First-principles data

the reaction AlH3(N(CH3)3)* → AlH2(N(CH3)3)* + H* on Ru(0001) precovered with 2.5 acac per nm², 1.59 nm² cell, acac: acetylacetonate by optB88-vdW//rev-vdW-DF2 (remark: the same calculation in rev-vdW-DF2 missed its lab check on clean surfaces' barriers) -> transition-state energy relative to the adsorbed reactant 0.18 eV, apparent activation barrier, referenced to the gas-phase reactant -3.11 eV
loss of one H atom from adsorbed CH$_2$OH to the Rh(100) surface, leaving HCHO* and H* by rev-vdW-DF2 (remark: this method missed its lab check) -> transition-state energy relative to the adsorbed reactant 0.58 eV
reaction AlH(N(CH3)2)2* → AlH(N(CH3)2)* + N(CH3)2* on Al/Cu-terminated θ-CuAl2(101) by optB88-vdW//rev-vdW-DF2 (remark: the same calculation in rev-vdW-DF2 missed its lab check) -> transition-state energy relative to the adsorbed reactant 0.59 eV, apparent activation barrier, referenced to the gas-phase reactant -1.81 eV
reaction Ni(CH2CHCH2)(Cp)* → Ni(CH2CHCH2)* + (Cp)* on Si-terminated NiSi2(111) precovered with 15.6 Ni per nm², cell cross-section 1.15 nm^2 by r2SCAN+rVV10//rev-vdW-DF2 (remark: the same calculation in rev-vdW-DF2 missed its lab check on clean surfaces' barriers; close to its periodic image, so may depend on the cell's size) -> transition-state energy relative to the adsorbed reactant 0.25 eV, apparent activation barrier, referenced to the gas-phase reactant -2.57 eV
elementary step SiH$_3$CH$_3$* → SiH$_2$CH$_3$* + H* on the Si termination of CoSi$_2$(111) at 9.9 nm⁻² Cl precoverage, cell cross-section 1.12 nm^2 by r2SCAN+rVV10//rev-vdW-DF2 (remark: the same calculation in rev-vdW-DF2 missed its lab check on clean surfaces' barriers; the surface itself rearranges; the layer has a lower arrangement that the search missed; the layer rearranges into a higher form than its reference, and a lower one may exist; may include a further rebuilding of the surface) -> transition-state energy relative to the adsorbed reactant 2.33 eV
Al(CH$_3$)$_2$Cl* → Al(CH$_3$)$_2$* + Cl* on Al/Cu-terminated η2-CuAl(001) (axes b < c < a) by optB88-vdW//rev-vdW-DF2 (remark: the same calculation in rev-vdW-DF2 missed its lab check) -> transition-state energy relative to the adsorbed reactant 0.44 eV, apparent activation barrier, referenced to the gas-phase reactant -1.21 eV
reaction ScCp2Cl* → Sc(cyclo[CCHCHCHCH])CpCl* + H* on Sc/Si-terminated ScSi(010) (axes c < a < b) by r2SCAN+rVV10//rev-vdW-DF2 (remark: the same calculation in rev-vdW-DF2 missed its lab check) -> transition-state energy relative to the adsorbed reactant 0.66 eV, apparent activation barrier, referenced to the gas-phase reactant -1.89 eV
reaction NiCp(NO)* → Ni(Cp)* + NO* on Ni/Si-terminated NiSi(111) precovered with 5.2 Cl per nm², cell cross-section 1.16 nm^2 by optB88-vdW//rev-vdW-DF2 (remark: the same calculation in rev-vdW-DF2 missed its lab check on clean surfaces' barriers; the layer rearranges into a higher form than its reference, and a lower one may exist; the search may have missed a lower arrangement of the layer) -> transition-state energy relative to the adsorbed reactant 0.57 eV, apparent activation barrier, referenced to the gas-phase reactant -1.31 eV, TS energy shift, covered minus clean surface, gas-referenced 1.26 eV
the reaction CH3CH(CH3)OH* → CH3CH(CH2)OH* + H* on Mo(110) precovered with 2.3 (EtCp) per nm², 1.75 nm² cell by optB88-vdW//rev-vdW-DF2 (remark: the same calculation in rev-vdW-DF2 missed its lab check on clean surfaces' barriers) -> transition-state energy relative to the adsorbed reactant 1.10 eV, apparent activation barrier, referenced to the gas-phase reactant 0.34 eV
reaction AlH(acac)* → AlH* + acac* on Al-terminated NiAl(100), acac: acetylacetonate by RPBE//rev-vdW-DF2 -> transition-state energy relative to the adsorbed reactant 0.73 eV
the reaction Al(CH3CH(CH2)CH3)Cl* → Al(CH3CH(CH2)CH3)* + Cl* on Al/Ru-terminated RuAl(110) by rev-vdW-DF2 (remark: this method missed its lab check) -> transition-state energy relative to the adsorbed reactant 0.23 eV
the reaction HfH(cyclo[CCHCHCHCH])(NH)* → HfH(NH)* + cyclo[CCHCHCHCH]* on Hf/N-terminated HfN(100) by RPBE//rev-vdW-DF2 (remark: a much lower path may exist) -> transition-state energy relative to the adsorbed reactant 2.54 eV
the reaction O2* → 2 O* on Si-terminated tetragonal WSi2(112) precovered with 12.9 O per nm², 1.24 nm² cell by rev-vdW-DF2 (remark: this method missed its lab check on clean surfaces' barriers; the surface itself rearranges; the layer rearranges into a higher form than its reference, and a lower one may exist; it may split as it lands; may include a further rebuilding of the surface) -> transition-state energy relative to the adsorbed reactant 0.40 eV
the reaction AlH2(acac)* → AlH2* + acac* on Al-terminated Ni2Al3(10-11), acac: acetylacetonate by r2SCAN+rVV10//rev-vdW-DF2 (remark: the same calculation in rev-vdW-DF2 missed its lab check; a bond is so stretched that an adsorbate may be little more than its pieces; the saddle has no imaginary mode on a rigid slab; the barrier may be far too high, as the path may not begin at the reactant's lowest pose) -> transition-state energy relative to the adsorbed reactant 0.98 eV
bond-breaking step N$_2$O* → NO* + nitrogen adatom on iridium (111) with a preadsorbed CO density of 7.8 nm⁻², cell cross-section 1.03 nm^2 by RPBE//rev-vdW-DF2 (remark: the layer rearranges into a higher form than its reference, and a lower one may exist; the barrier may be too high, as the path starts above the reactants' lowest state; the reactant is unbound in this method, so this means little) -> transition-state energy relative to the adsorbed reactant 0.54 eV
reaction Ti(CH3)2(NH3)Cp2* → Ti(CH3)2Cp2* + NH3* on N/Ti-terminated TiN(100) by r2SCAN+rVV10//rev-vdW-DF2 (remark: the same calculation in rev-vdW-DF2 missed its lab check) -> transition-state energy relative to the adsorbed reactant 0.71 eV
surface reaction CH$_3$OH_ads → CH$_2$OH_ads + H_ads on Ti$_5$Si$_3$(0001), Si/Ti termination by RPBE//rev-vdW-DF2 (remark: the program warned about an electronic state) -> transition-state energy relative to the adsorbed reactant 0.94 eV, apparent activation barrier, referenced to the gas-phase reactant 0.42 eV
the reaction SiH3Cl* → SiH2Cl* + H* on Si-terminated Mo3Si(110) precovered with 17.7 F per nm², 1.35 nm² cell by RPBE//rev-vdW-DF2 (remark: the surface itself rearranges; the layer rearranges into a higher form than its reference, and a lower one may exist; the reactant is unbound in this method, so this means little) -> transition-state energy relative to the adsorbed reactant 3.62 eV
the reaction SiF* → F* + Si* on Si-terminated NbSi2(10-12) precovered with 13.7 Si per nm², 1.53 nm² cell by rev-vdW-DF2 (remark: this method missed its lab check on clean surfaces' barriers; the surface itself rearranges; the layer has a lower arrangement that the search missed) -> transition-state energy relative to the adsorbed reactant 0.47 eV, reverse barrier height, E$_b$,rev, from products at infinite separation on the surface 0.84 eV
the reaction Rh(CH2CHCH2)(CO)2* → Rh(CH2CCH2)(CO)2* + H* on Si-terminated MnP-type RhSi(011) (axes b < a < c) precovered with 3.8 CH2CHCH2 per nm², 1.58 nm² cell by optB88-vdW//rev-vdW-DF2 (remark: the same calculation in rev-vdW-DF2 missed its lab check on clean surfaces' barriers; the layer has a lower arrangement that the search missed; the surface itself rearranges; the barrier may be too low, as DFT didn't follow the whole path) -> transition-state energy relative to the adsorbed reactant 1.50 eV, TS energy shift, covered minus clean surface, gas-referenced 0.79 eV
the reaction Pt(C2H4)F5* → PtF5* + C2H4* on Pt(111) by r2SCAN+rVV10//rev-vdW-DF2 (remark: the same calculation in rev-vdW-DF2 missed its lab check; may include the slab's own magnetism) -> transition-state energy relative to the adsorbed reactant 1.30 eV
the reaction SiBrN(CH3)2* → N(CH3)2* + SiBr* on Mo/Si-terminated tetragonal MoSi2(110) by r2SCAN+rVV10//rev-vdW-DF2 (remark: the same calculation in rev-vdW-DF2 missed its lab check) -> transition-state energy relative to the adsorbed reactant 1.00 eV
reaction ZrCpCl3* → ZrCl3* + (Cp)* on Al-terminated D023-ZrAl3(110) by rev-vdW-DF2 (remark: this method missed its lab check; DFT didn't follow the whole path) -> transition-state energy relative to the adsorbed reactant 1.29 eV, apparent activation barrier, referenced to the gas-phase reactant -0.34 eV
bond scission in Ta(CH$_3$)$_3$Cl$_2$* yielding Ta(CH$_2$)(CH$_3$)$_2$Cl$_2$* + H* on Si-terminated TaSi$_2$(10-12) after adsorption of an additional 11.8 Si atoms nm⁻², cell cross-section 1.53 nm^2 by r2SCAN+rVV10//rev-vdW-DF2 (remark: the same calculation in rev-vdW-DF2 missed its lab check on clean surfaces' barriers; the surface itself rearranges; only an estimate, as no saddle converged) -> transition-state energy relative to the adsorbed reactant 1.28 eV, apparent activation barrier, referenced to the gas-phase reactant 0.55 eV, TS energy shift, covered minus clean surface, gas-referenced 1.24 eV